trigonal Ge₃Si₂C [P3m1], (10-10) in-plane biaxial strain of +1% | GFN1-xTB (tight binding) | N(E) within ~0.2 eV of E_F 0.134 states/eV per atom | strain energy E_s 1.199 meV atom⁻¹ | mean in-plane stress (negative in compression) 1.030 GPa
tetragonal W₃Cr₅ [P4/mmm] | LAK | N(E) within ~0.2 eV of E_F 0.528 states/eV per atom
cubic perovskite SrFeO₃ | r²SCAN+rVV10 | N(E) within ~0.2 eV of E_F 0.175 states/eV per atom | spin polarization near the Fermi level 4.81 % | maximum atom-resolved spin moment 3.226 Bohr magnetons; vs experiment: ordered moment 2.7 μB (perovskite, for Fe, 77 K, helical spin structure)
orthorhombic Pd₅Hg [Cmmm] | HSE06 | N(E) within ~0.2 eV of E_F 0.660 states/eV per atom
orthorhombic TiGe [Immm] | HSEsol | N(E) within ~0.2 eV of E_F 0.551 states/eV per atom
TaRuAgNi [Pmmm] | r2SCAN | N(E) within ~0.2 eV of E_F 0.201 states/eV per atom | ⟨v_F⟩ 3.919 10⁵ m/s | polarization-averaged intraband plasma energy 2.687 eV | product of resistivity and electron mean free path, averaged over directions 37.61 10⁻¹⁶ Ω m²
tetragonal ZrAgSn [I4mm], cell parameters taken from ZrAgAl | LDA | N(E) within ~0.2 eV of E_F 0.510 states/eV per atom | ⟨v_F⟩ 4.845 10⁵ m/s
trigonal CoNiCuSn₂ [P3m1], cell parameters taken from CoNiCuAl₂ | OFR2 | N(E) within ~0.2 eV of E_F 0.432 states/eV per atom
orthorhombic Ti₃NbRu₄ [Pmmm] | HSE06 | N(E) within ~0.2 eV of E_F 0.243 states/eV per atom
hexagonal BaMgCd [P-6m2] | HSE06 | N(E) within ~0.2 eV of E_F 0.920 states/eV per atom | ⟨v_F⟩ 4.348 10⁵ m/s
cubic Ca₃GaO [Pm-3m] | PBEsol | N(E) within ~0.2 eV of E_F 0.737 states/eV per atom | polarization-averaged intraband plasma energy 3.492 eV | product of resistivity and electron mean free path, averaged over directions 15.31 10⁻¹⁶ Ω m²
tetragonal ScPt₂Zn [I4/mmm] | optB86b-vdW | N(E) within ~0.2 eV of E_F 0.292 states/eV per atom | ⟨v_F⟩ 7.345 10⁵ m/s
tetragonal InZnGaAl₂ [I4mm] | LDA | N(E) within ~0.2 eV of E_F 0.356 states/eV per atom
LaZnGe3 [I-4m2] | BEEF-vdW | N(E) within ~0.2 eV of E_F 0.486 states/eV per atom
LaMnGa [P4/nmm] | PBEsol+SOC (remark: not the ground state) | N(E) within ~0.2 eV of E_F 0.926 states/eV per atom | maximum atom-resolved spin moment 2.543 Bohr magnetons | maximum on-site orbital magnetic moment (absolute value) 0.004 Bohr magnetons
cubic BaMg₄La [F-43m] | BEEF-vdW | N(E) within ~0.2 eV of E_F 0.979 states/eV per atom